DFT results

At the r2SCAN level, Ca2PtGaO6 [#14] shows a Ca rms displacement from equilibrium along a, ⟨u_a²⟩^(1/2), at 298 K of 0.080 Å, a r.m.s. amplitude of vibration of calcium parallel to the b axis at 298 K of 0.077 Å, a r.m.s. amplitude of thermal vibration of Ca along the c-axis at T = 298 K of 0.081 Å, a Pt rms displacement from equilibrium along a, ⟨u_a²⟩^(1/2), at 298 K of 0.051 Å, a r.m.s. amplitude of vibration of platinum parallel to the b axis at 298 K of 0.051 Å and a r.m.s. amplitude of thermal vibration of Pt along the c-axis at T = 298 K of 0.050 Å.
According to r2SCAN, YGeF7 [#14] has an Y rms displacement from equilibrium along a, ⟨u_a²⟩^(1/2), at 298 K of 0.067 Å, a r.m.s. amplitude of vibration of yttrium parallel to the b axis at 298 K of 0.073 Å, a r.m.s. amplitude of thermal vibration of Y along the c-axis at T = 298 K of 0.071 Å, a Ge rms displacement from equilibrium along a, ⟨u_a²⟩^(1/2), at 298 K of 0.070 Å, a r.m.s. amplitude of vibration of germanium parallel to the b axis at 298 K of 0.072 Å and a r.m.s. amplitude of thermal vibration of Ge along the c-axis at T = 298 K of 0.067 Å.
According to r2SCAN, BaAlSi4O3N5 [#36] has a N rms displacement from equilibrium along a, ⟨u_a²⟩^(1/2), at 298 K of 0.080 Å, a r.m.s. amplitude of vibration of nitrogen parallel to the b axis at 298 K of 0.087 Å and a r.m.s. amplitude of thermal vibration of N along the c-axis at T = 298 K of 0.066 Å.
According to r2SCAN, MnCr2Se4 [#12] has a Mn rms displacement from equilibrium along a, ⟨u_a²⟩^(1/2), at 298 K of 0.101 Å, a r.m.s. amplitude of vibration of manganese parallel to the b axis at 298 K of 0.109 Å, a r.m.s. amplitude of thermal vibration of Mn along the c-axis at T = 298 K of 0.112 Å, a Cr rms displacement from equilibrium along a, ⟨u_a²⟩^(1/2), at 298 K of 0.086 Å, a r.m.s. amplitude of vibration of chromium parallel to the b axis at 298 K of 0.078 Å and a r.m.s. amplitude of thermal vibration of Cr along the c-axis at T = 298 K of 0.077 Å.